First-principles data

r²SCAN run on amorphous In-Ga oxide (In:Ga = 1:2), O atom (bonded to 2 In and 1 Ga; 3.14 Å from the defect) at an O vacancy (charge +2; the missing O was bonded to 1 In and 2 Ga; nearest metals In at 1.9 Å, Ga at 2.0 Å, Ga at 2.1 Å, In at 3.3 Å and In at 3.4 Å) (remark: such values missed their lab check; a learned potential made the glass; includes a lasting rearrangement of the glass) finished: nuclear quadrupole coupling constant C_Q of ¹⁷O = 2.64 MHz, asymmetry parameter of the nuclear quadrupole interaction = 0.54
HSE06 on r2SCAN geometries run on low-density amorphous structure of InGaZnO4 at 5.24 grams per cubic centimetre, O atom (bonded to 2 In, 1 Ga and 1 Zn; to 2 In and 1 Ga without the defect; 3.64 Å from the defect) at an O vacancy holding two H (charge +2; as one H on metal and a hydroxyl; the missing O was bonded to 2 Ga and 2 Zn; nearest metals Ga at 1.8 Å, Ga at 1.9 Å, Zn at 2.6 Å, Zn at 3.4 Å and Zn at 3.6 Å) (remark: such values missed their lab check; a learned potential made the glass; includes a lasting rearrangement of the glass) finished: nuclear quadrupole coupling constant C_Q of ¹⁷O = -3.91 MHz
HISS run on interstitial N2 in a-InGaZnO with In:Ga:Zn = 1:2:1, site next to a void, relaxing at q = 0 to an N2 molecule with one N–Zn bond of 2.36 Å and no metal bond on the other N, Fermi level at the CBM, referenced to gas-phase N2 (remark: a learned potential made the glass; not checked against measurements; without dispersion; one site in one model; includes a lasting rearrangement of the glass) finished: formation energy of the defect in the 0 charge state = 1.13 eV
r2SCAN+rVV10 run on tBuCOOH adsorbed on TiN(111), with a full layer of O in the places of the next N, and H on one O in three, molecular adsorption, coverage 1.08 nm⁻² (remark: an idealized termination) finished: shortest H···O hydrogen-bond distance in O-H···O, adsorbate as donor = 1.64 angstrom, largest Δd(O-H) on adsorption = 0.036 angstrom, largest Δd(C-O) on adsorption = -0.030 angstrom, largest-magnitude change in C-C bond length on adsorption (signed) = 0.013 angstrom
ωB97X-D3(BJ) run on the gas-phase ligand exchange Ir(acac)(CO)2 + SiH(CH3)3 → IrH(CO)2 + Si(CH3)3(OC(CH3)(CHC(CH3)(O))), acac: acetylacetonate finished: entropy of reaction at 298 K and 1 bar = 47.9 J/(mol K), zero-point vibrational energy contribution to the heat of reaction = -6.1 kJ mol⁻¹
PBEsol on HSE06 geometries run on beta-Si3N4 [P63/m], C_{Si}-H_{i}, charge 0, spin 1/2, about Cs symmetry, nucleus: N with 1 C at 1.44 Å and 2 Si at 1.77 Å, 1.44 Å from the atom with the most spin (remark: this charge is never the stable one) finished: isotropic hyperfine parameter A_iso of ¹⁴N = -2.50 MHz, ¹⁴N anisotropic hyperfine constant b (A∥ = a + 2b) = 4.24 MHz, spin density integrated over the atom's Voronoi cell = 0.087 electrons
RPBE run on single ruthenium adatom on W(110) whose surface layer is a quarter Ge (remark: not checked against measurements; the added element's arrangement is assumed) finished: activation energy for adatom hopping along the easiest direction = 0.803 eV, adatom–surface atom exchange barrier, Eex = 0.221 eV
optB88-vdW//rev-vdW-DF2 run on adlayer of iPr-amd on Al/Ni-terminated NiAl(110), 1.64 nm² cell, iPr-amd: N,N'-diisopropylacetamidinate (remark: not checked against measurements; a forced packing, past saturation) finished: mean formation energy per adsorbate at 2.4 per nm², referenced to CH4(g), NH3(g) and H2(g) = 6.29 eV
r2SCAN+rVV10//rev-vdW-DF2 run on surface reaction AlBrCl3_ads → AlBrCl2_ads + Cl_ads on Al3Sc(111), Al/Sc termination (remark: the same calculation in rev-vdW-DF2 missed its lab check) finished: activation energy from the adsorbed reactant = 0.31 eV
HSE06 run on Si3≡Si• dangling bond near the Al2O3/Si(001) interface, 0.5 Å into the Si from interface 2, the lower (001) face of Si against Al2O3, total charge 0, reaction: Si• + HF → Si-F + H (remark: one path at one site in one model; the released atom ends up bonded, not free; an end point may not be fully relaxed; not checked against measurements) finished: reaction energy referenced to isolated reactants, with the products fully separated = 0.18 eV
r2SCAN+rVV10 run on polar Pca2₁ phase of ZrO2 with 3.12 cat.% Ba and compensating vacancies on 1.56% of O sites, (001) layer biaxially strained by +1%, one Zr31BaO63 quasirandom cell, no configurational averaging (remark: not checked against measurements) finished: one third of the trace of the static dielectric tensor at fixed strain = 26.5, out-of-plane static dielectric constant at fixed strain = 28.6, average high-frequency dielectric constant ε∞ = 5.02, clamped static relative permittivity along a (long axis) = 22.7, ε22^S (static) = 28.3, clamped static relative permittivity along the polar axis c = 28.6
transition-state theory on optB88-vdW//r2SCAN+rVV10 run on model SiOCH: methylated a-SiO2, 2.8 Si-CH3 nm⁻², 1.4 OH nm⁻², reaction RuCpEt(CO)2 → Ru(C5H5)Et(CO)* + CO (RuCpEt(CO)2 = dicarbonyl(cyclopentadienyl)(ethyl)ruthenium) at a full inhibitor layer of bis(dimethylamino)dimethylsilane (bound by SiMe2(NMe2)2 + H* → SiC4H12N* + C2H7N; 0.7 per nm²), 1.45 nm² surface unit cell, gas-phase pressure of 10 Pa (remark: not checked against measurements; from a constrained structure, not a true saddle; one patch of a glass that a learned potential made; the slab may have a lower form; with estimated vibrations) finished: log10(r_net / s⁻¹) per site at 150 °C, competing reactions neglected = -25.2, log10(r_net / s⁻¹) per site at 250 °C, competing reactions neglected = -20.7, log10(r_net / s⁻¹) per site at 350 °C, competing reactions neglected = -17.6
r²SCAN run on amorphous In-Ga-Zn oxide (In:Ga:Zn = 4:2:3), O atom (bonded to 2 In and 2 Zn; 2.87 Å from the defect) at an O vacancy holding one H (charge -1; as H on metal; the missing O was bonded to 3 In and 1 Zn; nearest metals In at 1.9 Å, In at 2.2 Å, In at 2.2 Å, In at 2.4 Å and Zn at 2.9 Å) (remark: such values missed their lab check; a learned potential made the glass; it may ionize in a larger cell; metals trap two of the electrons, and in HSE06 such forms are almost never as stable as charge +1; the sign means little, as η is near 1) finished: nuclear quadrupole coupling constant C_Q of ¹⁷O = -2.42 MHz, asymmetry parameter of the nuclear quadrupole interaction = 0.91
ωB97M-V//ωB97X-D3(BJ) run on gaseous Hf(OMe)4(CO), name: carbonyltetramethoxohafnium finished: positive-ion energy change on relaxing from the neutral's geometry = -0.88 eV
HISS run on Ge dangling bond with two Ge and one Si back-bond near the SiO2/Si0.25Ge0.75(001) interface, the Si0.25Ge0.75 relaxed, in the Si0.25Ge0.75, 0.5 Å away from interface 2 (remark: one site in one model; the same calculation in HSE06 failed its lab check on Si and SiC) finished: (0/-1) charge transition level above the VBM of Si0.25Ge0.75 = 0.30 eV
harmonic transition-state theory on optB88-vdW//rev-vdW-DF2 run on the reaction SiHI2* → SiI2* + H* on Ni-terminated δ-Ni2Si(100) (axes b < a < c) (remark: the same calculation in rev-vdW-DF2 missed its lab check on barriers) finished: log10 k_fwd (s⁻¹) at 200 °C = 9.8, log10 k_fwd (s⁻¹) at 300 °C = 10.4, log10 k_fwd (s⁻¹) at 400 °C = 10.9
r²SCAN run on amorphous indium gallium zinc oxide with an atomic ratio of In:Ga:Zn = 3:1:2, O atom (bonded to 2 In and 2 Zn; 3.62 Å from the defect) at an O vacancy holding one H (charge +1; as H on metal; the missing O was bonded to 2 In, 1 Ga and 1 Zn; nearest metals In at 2.0 Å, In at 2.2 Å, Ga at 2.3 Å, Zn at 2.9 Å and Ga at 3.3 Å) (remark: such values missed their lab check; a learned potential made the glass) finished: nuclear quadrupole coupling constant C_Q of ¹⁷O = 2.56 MHz, asymmetry parameter of the nuclear quadrupole interaction = 0.49
ωB97M-V//ωB97X-D3(BJ) run on dissociative electron capture by gaseous CrOF3 to give CrF3 + O⁻ (remark: not checked against measurements; unsure, as CCSD(T) disagrees) finished: thermochemical threshold Eth(0 K) = 1.94 eV
transition-state theory on ωB97M-V//r2SCAN+rVV10 run on amorphous Si2N2O with 1.7 NH2, 3.4 OH and 3.4 NH per nm², reaction N-H* + Si2H6 → N-SiH2(SiH3)* + H2, 1.18 nm² cell, gas at 10 Pa (remark: r2SCAN+rVV10 missed its lab check on sticking probabilities; its edge-sharing tetrahedra may be unusually reactive; one patch of a glass that a learned potential made; the slab has a lower form; with estimated vibrations) finished: log10(r_net / s⁻¹) per site at 150 °C, competing reactions neglected = -14.3, log10(r_net / s⁻¹) per site at 250 °C, competing reactions neglected = -11.7, log10(r_net / s⁻¹) per site at 350 °C, competing reactions neglected = -9.9, log10(r_net / s⁻¹) per site at 450 °C, competing reactions neglected = -8.5
rev-vdW-DF2 run on SiI2 adsorbed on the Si-terminated (112) surface of tetragonal MoSi2 (remark: this method missed its lab check; a pose with a barely broken bond is lower; some starts fell apart, so it may be short-lived) finished: adsorption energy E_ads (negative = bound) = -2.40 eV, formation energy w.r.t. HI(g) + SiH4(g) + H2(g) = -2.49 eV
HSE06 on r2SCAN+rVV10 geometries run on anatase TiO2 with 1 Y for Ti and 1 interstitial Li in 8 formula units, lowest arrangement found, stress-free (remark: the same calculation in r2SCAN+rVV10 missed its lab check; these methods wrongly put other TiO2 phases below rutile) finished: total-energy difference (this phase minus rutile) = -100.4 meV per formula unit
r2SCAN+rVV10 run on wurtzite-structure GaN containing 33.3 at.% calcium and 16.7 at.% niobium relative to total cations, stress-free, Ga24Ca16Nb8N48 SQS supercell, one configuration, monodomain (remark: not checked against measurements) finished: stiffness coefficient C11 = 135 GPa, stiffness coefficient C12 = 70 GPa, stiffness coefficient C13 = 64 GPa, stiffness coefficient C33 = 97 GPa, stiffness coefficient C44 = 43 GPa
HSE06 run on monoclinic (P21/c) HfO2 with Sm on 6.25% of the cation sites and compensating vacancies on 1.56% of the O sites, stress-free, one quasi-random Hf30Sm2O63 cell (remark: not checked against measurements; 4f levels left out) finished: theoretical Eg (counting any defect levels) = 5.54 eV
r²SCAN run on fluorine incorporated in place of oxygen in an amorphous oxide of In, Ga and Zn in the atomic ratio 2:1:1, Fermi level at the conduction-band minimum, relative to ½F2 and ½O2 (remark: a learned potential made the glass; not checked against measurements; the sites that gave a value needn't be typical; some sites trap no further electrons; some of its traps are shallow in r2SCAN, and may ionise in a larger cell) finished: SD of E_form over sites (charge state -1) = 0.96 eV